First-principles data

| Compound | Case | Theory | Remark | d_max(Ir-C) within the adsorbate [Å] | max. C-C bond length (adsorbate) [Å] |
|---|---|---|---|---|---|
| Ir(MeCp)(chd) adsorbed on Ir(111) precovered with 5.6 NH per nm² | 1.61 nm² cell, chd: 1,3-cyclohexadiene | rev-vdW-DF2 | the layer has a lower arrangement that the search missed; the search may have missed a lower arrangement of the layer | 2.27 | 1.54 |
| Ir(CH2CHCH2)3 on Al/Ir-terminated IrAl(110) with 2.8 preadsorbed CH2CHCH2 per nm² | periodic surface cell of 1.79 square nanometres | rev-vdW-DF2 | - | 2.24 | 1.43 |